DFT results

## Ba3OSe4Si in R3m, no. 160
PBEsol results
volume: 30 Å³ per atom

## Gd3OZr in P-4m2, no. 115, under uniaxial strain of -3% in the [001] direction
HSE06 results
density of states within about 0.4 eV of the Fermi level: 0.651 states/eV per atom
largest spin moment on one atom: 7.158 μB
energy relative to the unstrained cell: 6.266 meV/atom
uniaxial stress, positive in tension: -2.852 GPa